Calculated properties

a-GaZnO (Ga:Zn = 2:1), Zn atom (bonded to 4 O at 1.89 to 2.41 Å), sample 7, generated by quenching, no defect introduced / r2SCAN with semicore states (remark: such values missed their lab check; a learned potential made the glass) / ⁶⁷Zn C_Q: 36.8 MHz
amorphous Ga-Zn oxide (Ga:Zn = 1:5), Zn atom (bonded to 4 O; 3.06 Å from the defect) at interstitial H (charge -1; as a hydroxyl; nearest metals Zn at 2.5 Å, Zn at 2.6 Å, Zn at 2.7 Å, Zn at 2.8 Å and Zn at 2.9 Å) / r2SCAN (remark: such values missed their lab check; a learned potential made the glass; metals trap two of the electrons, and in HSE06 such forms are almost never as stable as charge +1; includes a lasting rearrangement of the glass) / ⁶⁷Zn C_Q: 33.0 MHz / electric-field-gradient (EFG) asymmetry η: 0.21
amorphous In-Ga-Zn oxide (In:Ga:Zn = 2:1:3), Zn atom (bonded to 5 O; 3.31 Å from the defect) at an O vacancy holding one H (charge -1; as H on metal; the missing O was bonded to 2 In and 1 Ga; nearest metals In at 1.9 Å, Ga at 1.9 Å, In at 2.4 Å, Zn at 2.6 Å and Zn at 3.3 Å) / LAK on r2SCAN geometries (remark: such values missed their lab check; a learned potential made the glass; it may ionize in a larger cell; metals trap two of the electrons, and in HSE06 such forms are almost never as stable as charge +1; the sign means little, as η is near 1) / ⁶⁷Zn C_Q: -23.4 MHz
a-InZnO (In:Zn = 1:3), Zn atom (bonded to 4 O; 3.86 Å from the defect) at an O vacancy with one H 2.1 Å away (charge -1; as H on metal; the missing O was bonded to 2 In and 2 Zn; the metals nearest to the vacant site are Zn at 1.7 Å, In at 2.0 Å, Zn at 2.3 Å, In at 2.6 Å and Zn at 2.6 Å) / HSE06 on r2SCAN geometries (remark: such values missed their lab check; a learned potential made the glass; it may ionize in a larger cell; metals trap two of the electrons, and in HSE06 such forms are almost never as stable as charge +1) / ⁶⁷Zn C_Q: 14.6 MHz